Calculated properties

[RPBE] CoIn3 (100) in P42/mnm, no spin: work function Φ = 3.88 eV
[r2SCANh] coloradoite (mercury(II) telluride): magnetization M = 0.00 μ_B/atom